Computed values

With DFT (PBEsol), we obtain for Sr2MnFeO6 [P4/mmm, No. 123] (+1.6% equibiaxial strain in (100), other strain components zero) a density of states within about 0.2 eV of the Fermi level of 0.281 states/eV per atom, a largest spin moment on one atom of 2.924 μB, an energy relative to the unstrained cell of 6.298 meV/atom and a mean in-plane stress, positive in tension of 6.040 GPa.
With rev-vdW-DF2, we obtain for VReS2Te2 [P-6m2, No. 187] ((0001)-plane biaxial strain: -0.75%) a density of states within about 0.2 eV of the Fermi level of 0.684 states/eV per atom, an energy relative to the unstrained cell of 1.048 meV/atom and a mean in-plane stress, positive in tension of -1.321 GPa.
Calculations on CaPbO3 [Pm-3m, No. 221] with DFT (PBE) (remark: doubtful) yield a density of states within about 0.2 eV of the Fermi level of 0.104 states/eV per atom.
With DFT (PBE), we obtain for Ni3Cu3Al2 [P-4m2, No. 115] (-1.5% equibiaxial strain in (110), other strain components zero) a density of states within about 0.2 eV of the Fermi level of 0.326 states/eV per atom.
With r2SCAN meta-GGA, we obtain for Re2AgGa [P4/mmm, No. 123] a density of states within about 0.2 eV of the Fermi level of 0.848 states/eV per atom and a mean Fermi velocity of 4.563 10⁵ m/s.
Calculations on WMo2GeSi5 [Cm] (-2.4% uniaxial strain along [010]) with WC yield a density of states within about 0.2 eV of the Fermi level of 0.099 states/eV per atom.
With r2SCAN meta-GGA, we obtain for Pb2ZrNbO6 [P4/mmm, No. 123] (P4/mmm starting geometry) a density of states within about 0.2 eV of the Fermi level of 0.366 states/eV per atom.
With DFT-LDA, we obtain for RbMnTe2 [I-4m2, No. 119] ((100)-plane biaxial strain: +3%) a density of states within about 0.2 eV of the Fermi level of 0.454 states/eV per atom, a mean Fermi velocity of 3.521 10⁵ m/s, a spin polarisation near the Fermi level of 99.89 % and a largest spin moment on one atom of 3.742 μB.
With rSCAN, we obtain for HfMoN2 [P-6m2, No. 187] a density of states within about 0.2 eV of the Fermi level of 0.254 states/eV per atom and a mean Fermi velocity of 2.274 10⁵ m/s.
With DFT (PBEsol), we obtain for Ta3Ge4Si2 [C2] a density of states within about 0.2 eV of the Fermi level of 0.393 states/eV per atom.
Calculations on Mo2Rh3 [P-3m1, No. 164] (external pressure of 20 GPa) with DFT-LDA yield a density of states within about 0.2 eV of the Fermi level of 1.219 states/eV per atom.
Calculations on Ru2ClBr5 [Amm2] with PBE+D3(BJ) yield a density of states within about 0.2 eV of the Fermi level of 0.729 states/eV per atom.
Calculations on ordered W0.5Mo0.5N [P63/mmc, No. 194] ((0001)-plane biaxial strain: -0.75%) with DFT (PBE) yield a density of states within about 0.2 eV of the Fermi level of 0.355 states/eV per atom, an energy relative to the unstrained cell of 2.500 meV/atom and a mean in-plane stress, positive in tension of -5.589 GPa.
With DFT (PBEsol), we obtain for InSb [R-3m, No. 166] (lattice fixed to that of AlSb) a density of states within about 0.2 eV of the Fermi level of 0.489 states/eV per atom and a mean Fermi velocity of 14.17 10⁵ m/s.
With SCAN, we obtain for PtNi3SiGe3 [Pm, No. 6] ((001)-plane biaxial strain: -3%) a density of states within about 0.2 eV of the Fermi level of 0.335 states/eV per atom.
Calculations on a free-standing 2D crystal of HfTaS2Te2 (biaxially strained in plane by +0.5%) with PBEsol+SOC yield a density of states within about 0.2 eV of the Fermi level of 0.520 states/eV per atom.
With r2SCAN meta-GGA, we obtain for HfZrTi2Si4 [Pm] a density of states within about 0.2 eV of the Fermi level of 0.265 states/eV per atom.
With DFT (PBEsol), we obtain for B2 AlPt [Pm-3m] a density of states within about 0.2 eV of the Fermi level of 0.326 states/eV per atom and a mean Fermi velocity of 10.23 10⁵ m/s.
With AM05, we obtain for Ga2NSb [P3m1, No. 156] a density of states within about 0.2 eV of the Fermi level of 0.343 states/eV per atom and a mean Fermi velocity of 5.503 10⁵ m/s.
Calculations on WRuAs2Cl2 [P-6m2, No. 187] with DFT-LDA yield a density of states within about 0.2 eV of the Fermi level of 0.495 states/eV per atom.
Calculations on PtCu2 [Fm-3m, No. 225] with r2SCAN meta-GGA (remark: doubtful) yield a density of states within about 0.2 eV of the Fermi level of 0.369 states/eV per atom and a mean Fermi velocity of 3.229 10⁵ m/s.
With WC, we obtain for MgAg2 [Immm] (-0.75% uniaxial strain along [001]) a density of states within about 0.2 eV of the Fermi level of 0.291 states/eV per atom and a mean Fermi velocity of 12.33 10⁵ m/s.
With r²SCAN+SOC, we obtain for L12 TiPd3 (remark: doubtful) a density of states within about 0.2 eV of the Fermi level of 0.315 states/eV per atom.
Calculations on MoReS4 [Cm, No. 8] (+1.2% [010] uniaxial strain) with DFT (PBEsol) yield a density of states within about 0.2 eV of the Fermi level of 0.472 states/eV per atom.